Computed values

β-RbCrCl3 (space group C2/m), (100) surface, 12.0 Å film by HSE06 (remark: not the ground state) => conduction band minimum below the vacuum level 2.02 eV
orthorhombic YAlO$_3$, titanium at the aluminum position (Ti$_{\mathrm{Al}}$), substitution level 1/8 by HISS (remark: doubtful) => calculated largest E$_g$ near the Fermi energy 4.169 eV
YZnNiGe2 (space group I-4m2), (100) surface, 8.0 Å film by HSE06 => density of electronic states g(E) within roughly 0.2 eV on either side of the Fermi level 0.349 states/eV per atom
fergusonite GdNbO$_4$, europium at the gadolinium position (Eu$_{\mathrm{Gd}}$), substitution level 1/4 by r2SCAN => net spin magnetic moment per cell 27 Bohr magnetons, largest on-site spin moment 6.750 Bohr magnetons
magnesium nickel oxide (MgNiO$_3$) (space group R-3), neutral hydrogen in an interstitial position (H$_{\mathrm{i}}$), 40-atom host supercell by mBEEF => net spin magnetic moment per cell 1 Bohr magnetons, largest on-site spin moment 0.839 Bohr magnetons
Sr2AuZn3 (space group Fmmm), neutral Au interstitial, 36-atom cell by r2SCAN => density of electronic states g(E) within roughly 0.4 eV on either side of the Fermi level 0.588 states/eV per atom
aluminum hafnium zirconium carbide (Al$_4$Hf$_2$ZrC$_6$) (space group R-3m) by HSE06 => density of electronic states g(E) within roughly 0.4 eV on either side of the Fermi level 0.090 states/eV per atom
Zr-Pt-Au-Al compound Zr$_3$Pt$_2$AuAl$_3$ (space group P-62m), (10-10) face, 5.9 Å thick layer by r2SCAN => surface energy per unit area 2.10 J m⁻²
calcium lanthanum telluride (CaLa$_4$Te$_5$) (space group I4/m), iodine at the tellurium position (I$_{\mathrm{Te}}$) (next to 1 Ca and 5 La), substitution level 1/15 by r2SCAN => ΔE$_{sub}$ 1.15 eV
YTlGeBr6 (space group P312) by PET-OMat-S (machine-learned potential) => single-crystal elastic constant C44 4.95 GPa, Voigt-Reuss-Hill Poisson ratio ν$_{VRH}$ 0.330, v$_L$ (polycrystal) 2.201 km/s, S-wave velocity of the polycrystalline material 1.109 km/s, Debye temperature (elastic) 110.3 K
GaAl$_3$AsSb$_3$ (space group P3m1), (11-20) face, 4.3 Å thick layer by PBEsol => ionization energy 5.41 eV
BaSrLaTaO$_6$ (space group Cm) by LDA (remark: doubtful: it includes the strain energy of another functional's geometry) => formation energy per atom -3.41 eV atom⁻¹
MgYAu4Zn2 (space group R-3m), (11-20) surface, 11.2 Å film by BEEF-vdW (remark: doubtful) => density of electronic states g(E) within roughly 0.2 eV on either side of the Fermi level 0.492 states/eV per atom
Pt9InSn2 (space group P4/mmm), neutral Sn vacancy, 24-atom cell by AM05 => density of electronic states g(E) within roughly 0.4 eV on either side of the Fermi level 0.673 states/eV per atom
Ir2CuAl4 (space group R-3m) by HSE06 => calculated band gap E$_g$ 0.00 eV
Ti-Rh-Pt compound Ti$_3$RhPt$_2$ (space group P4/mmm) by PET-OMAD-S (machine-learned potential) => polycrystalline shear modulus in the Voigt-Reuss-Hill approximation 64.70 GPa, aggregate Young's modulus Y (VRH) 174.4 GPa, single-crystal elastic constant C11 287.3 GPa, single-crystal elastic constant C12 116.8 GPa, single-crystal elastic constant C13 152.3 GPa, single-crystal elastic constant C33 304.6 GPa
Pd-Ag-Cu compound Pd$_3$AgCu$_2$ (space group P4/mmm), neutral hydrogen in an interstitial position (H$_{\mathrm{i}}$), 24-atom host supercell by HISS => density of electronic states g(E) within roughly 0.4 eV on either side of the Fermi level 0.185 states/eV per atom
Ca-Pd-In compound Ca$_4$PdIn (space group C2/c), (110) face, 14.5 Å thick layer by r2SCAN => density of electronic states g(E) within roughly 0.2 eV on either side of the Fermi level 0.607 states/eV per atom
hafnium vanadium fluoride (HfVF$_6$) (space group Fm-3m), chromium at the vanadium position (Cr$_{\mathrm{V}}$), substitution level 1/4 by HSE06 (remark: doubtful: it includes the strain energy of another functional's geometry) => ΔE$_{sub}$ 1.69 eV
BaNiRuGe2 (space group I-4m2), Mn substituting for Ru, 1 in 5 by HSEsol => density of electronic states g(E) within roughly 0.4 eV on either side of the Fermi level 0.271 states/eV per atom
iron cobalt germanide (Fe$_4$CoGe$_2$) (space group R-3m), neutral germanium-on-iron antisite defect (Ge$_{\mathrm{Fe}}$) (next to 1 Co, 9 Fe and 4 Ge), 28-atom host supercell by HSEsol (remark: doubtful: the cells may be in different spin or electronic states, so their differences needn't come from the stated change) => density of electronic states g(E) within roughly 0.4 eV on either side of the Fermi level 0.307 states/eV per atom, spin polarization near E$_F$ -31.24 %, net spin magnetic moment per cell 45.81 Bohr magnetons
Ba$_2$MgSeO$_6$ (space group Fm-3m), neutral oxygen vacancy (V$_{\mathrm{O}}$), 40-atom host supercell by r²SCAN+D3(BJ) => calculated largest E$_g$ near the Fermi energy 1.538 eV, calculated HOMO-LUMO gap 1.538 eV
Ni-Au-Cu compound NiAu$_6$Cu$_5$ (space group Immm) by PBEsol => B$_0$ 176 GPa
Al$_2$Si$_2$O$_7$, (010) film, around 12 Å in thickness, indices relative to the ordered structure's axes, outermost Al exchanged for Sc by HSEsol => conduction band minimum below the vacuum level 1.18 eV
BaSrZr2O6 (space group I-42m) by MACE-MPA-0 (machine-learned potential) (remark: without LO-TO splitting) => highest optical phonon frequency at Γ 745 1/cm
iron cobalt boride (Fe$_3$CoB$_2$) (space group Fmm2) by PBEsol+DMFT => largest lasting magnetic moment of any d shell in the paramagnetic regime 1.362 Bohr magnetons, max. d-shell μ$_{inst}$ 2.125 Bohr magnetons, mass enhancement factor 2.483
tantalum tungsten carbide (Ta$_2$W$_3$C$_5$) (space group Cm), molybdenum at the tungsten position (Mo$_{\mathrm{W}}$) (site 2 of 2), substitution level 1/9 by PBEsol => density of electronic states g(E) within roughly 0.4 eV on either side of the Fermi level 0.494 states/eV per atom
Mg$_2$Cd$_2$S$_3$Se (space group Cm), (010) face, 4.1 Å thick layer by HSE06 => surface energy per unit area 0.37 J m⁻²
magnesium cadmium titanium nitride (Mg$_3$CdTi$_4$N$_8$) (space group P1) by r2SCAN => mean atomic volume 12.8 Å³/atom
Mo-Pt compound MoPt$_3$ (space group Pmmm), (110) face, 6.8 Å thick layer by r2SCAN => surface energy per unit area 1.96 J m⁻²
strontium calcium oxide (Sr$_5$CaO$_6$) (space group C2/m), (010) face, 10.8 Å thick layer by PBEsol => surface energy per unit area 1.18 J m⁻²
TiAs (space group P213), (001) surface, 12.5 Å film by r²SCAN+SOC => density of electronic states g(E) within roughly 0.4 eV on either side of the Fermi level 0.554 states/eV per atom